DFT results

sarcopside-type cobaltous phosphate (P2₁/c) (T/K = 600) was studied in r2SCAN+U, where its lattice contribution to the thermal conductivity parallel to a equals 2.2 W/(m K), its LTC along the b-axis equals 2.8 W/(m K) and its LTC along the c-axis equals 2.1 W/(m K).

α-VTeO4 (P21/c) (at 300 K) was studied in r2SCAN+U+rVV10, where its lattice component of thermal conductivity (κl) equals 5.5 W/(m K), its lattice thermal conductivity without isotope scattering equals 5.6 W/(m K), its lattice thermal conductivity at a grain size of 100 nm equals 3.8 W/(m K), its lattice thermal diffusivity equals 2.3 mm²/s, its constant-volume heat capacity equals 2.37 MJ/(m³ K) and its heat-capacity-weighted anharmonic linewidth-to-frequency ratio in percent equals 1.4.